Computed values

According to CCSD(T)//PBE0-D3(BJ), the gas-phase reaction MgCp(NEt2) → MgCp + NEt2 (remark: not checked against measurements) has a bond dissociation enthalpy at 298 K of 300.5 kJ/mol.
At the PBE0-D3(BJ) level, the gas-phase reaction GeMe3(OSiH3) → GeMe3 + OSiH3 (remark: not checked against measurements) shows a bond dissociation enthalpy at 298 K of 449.6 kJ/mol and a reaction entropy at 298 K and 1 bar of 159 J/(mol K).
At the PBE0-D3(BJ) level, the gas-phase reaction WI3 → WI2 + I shows a bond dissociation enthalpy at 298 K of 293.1 kJ/mol and a reaction entropy at 298 K and 1 bar of 139 J/(mol K).
At the r²SCAN-D4//PBE0-D3(BJ) level, the gas-phase reaction MoI4 → MoI3 + I shows a bond dissociation enthalpy at 298 K of 237.3 kJ/mol.
According to ωB97M(2)//PBE0-D3(BJ), the gas-phase reaction As(CF3)Cl2 → AsCl2 + CF3 has a bond dissociation enthalpy at 298 K of 241.6 kJ/mol.
According to ωB97M(2)//PBE0-D3(BJ), the gas-phase reaction HfF4(C2H4) → HfF4 + C2H4 (remark: not checked against measurements) has a bond dissociation enthalpy at 298 K of 33.2 kJ/mol.
At the ωB97M(2)//PBE0-D3(BJ) level, the gas-phase reaction Mg(acac)2(AsH3) → Mg(acac)2 + AsH3 (acac: acetylacetonato) (remark: not checked against measurements; a ligand is only loosely held) shows a bond dissociation enthalpy at 298 K of 10.8 kJ/mol.
According to ωB97M-V//PBE0-D3(BJ), the gas-phase reaction Si(OMe)3(OPh) → Si(OMe)3 + OPh (remark: not checked against measurements) has a bond dissociation enthalpy at 298 K of 453.5 kJ/mol, a Gibbs energy of reaction at 298 K and 1 bar of 397 kJ/mol, a Gibbs energy of reaction at 500 K and 1 bar of 357 kJ/mol and a Gibbs energy of reaction at 700 K and 1 bar of 317 kJ/mol.
According to CCSD(T)//PBE0-D3(BJ), the gas-phase reaction PtF2 → PtF + F (remark: not checked against measurements; spin-orbit coupling is treated only roughly) has a bond dissociation enthalpy at 298 K of 432.8 kJ/mol.
According to CCSD(T)//PBE0-D3(BJ), the gas-phase reaction GeH3(NCO) → GeH3 + NCO (remark: not checked against measurements) has a bond dissociation enthalpy at 298 K of 406.1 kJ/mol.
At the CCSD(T)//PBE0-D3(BJ) level, the gas-phase reaction PMe2(OEt) → PMe2 + OEt (remark: not checked against measurements) shows a bond dissociation enthalpy at 298 K of 356.5 kJ/mol.
At the ωB97M-V//PBE0-D3(BJ) level, the gas-phase reaction HfCl4(NHMe2) → HfCl4 + HNMe2 (remark: not checked against measurements) shows a bond dissociation enthalpy at 298 K of 109.9 kJ/mol, a Gibbs energy of reaction at 298 K and 1 bar of 62 kJ/mol, a Gibbs energy of reaction at 500 K and 1 bar of 28 kJ/mol and a Gibbs energy of reaction at 700 K and 1 bar of -4 kJ/mol.
According to ωB97M(2)//PBE0-D3(BJ), the gas-phase reaction ZnCl2(NH2Me) → ZnCl2 + MeNH2 (remark: not checked against measurements) has a bond dissociation enthalpy at 298 K of 97.2 kJ/mol.
According to CCSD(T)//PBE0-D3(BJ), the gas-phase reaction Hf(MeCp)(OEt)3 → Hf(MeCp)(OEt)2 + OEt (remark: not checked against measurements) has a bond dissociation enthalpy at 298 K of 480.5 kJ/mol.
According to r²SCAN-D4//PBE0-D3(BJ), the gas-phase reaction SiH2F2 → SiHF2 + H has a bond dissociation enthalpy at 298 K of 382.0 kJ/mol.
According to r²SCAN-D4//PBE0-D3(BJ), the gas-phase reaction FeI2 → FeI + I (remark: a ground state's spin is unsure) has a bond dissociation enthalpy at 298 K of 329.9 kJ/mol.
According to CCSD(T)//PBE0-D3(BJ), the gas-phase reaction WF5(NMe2) → WF5 + NMe2 (remark: not checked against measurements) has a bond dissociation enthalpy at 298 K of 316.2 kJ/mol.
According to r²SCAN-D4//PBE0-D3(BJ), the gas-phase reaction CuCl(NMe3) → CuCl + NMe3 (remark: this method missed its lab check) has a bond dissociation enthalpy at 298 K of 199.2 kJ/mol.
According to CCSD(T)//PBE0-D3(BJ), the gas-phase reaction In(NMe2)2(OH) → In(NMe2)(OH) + NMe2 (remark: not checked against measurements; the program warned about an electronic state) has a bond dissociation enthalpy at 298 K of 232.4 kJ/mol.
At the CCSD(T)//PBE0-D3(BJ) level, the gas-phase reaction Rh(MeCp)(CO)2 → Rh(CO)2 + MeCp (remark: not checked against measurements) shows a bond dissociation enthalpy at 298 K of 390.7 kJ/mol.
At the PBE0-D3(BJ) level, the gas-phase reaction ZrCp(NMe2)3 → ZrCp(NMe2)2 + NMe2 (remark: not checked against measurements) shows a bond dissociation enthalpy at 298 K of 333.1 kJ/mol and a reaction entropy at 298 K and 1 bar of 200 J/(mol K).
According to ωB97M(2)//PBE0-D3(BJ), the gas-phase reaction SnCl2(OH)2 → SnCl2(OH) + OH (remark: not checked against measurements) has a bond dissociation enthalpy at 298 K of 367.3 kJ/mol.
According to ωB97M-V//PBE0-D3(BJ), the gas-phase reaction AlMe2 → AlMe + Me (remark: not checked against measurements) has a bond dissociation enthalpy at 298 K of 176.3 kJ/mol, a Gibbs energy of reaction at 298 K and 1 bar of 140 kJ/mol, a Gibbs energy of reaction at 500 K and 1 bar of 113 kJ/mol and a Gibbs energy of reaction at 700 K and 1 bar of 86 kJ/mol.
According to CCSD(T)//PBE0-D3(BJ), the gas-phase reaction MgI2 → MgI + I (remark: not checked against measurements) has a bond dissociation enthalpy at 298 K of 324.4 kJ/mol.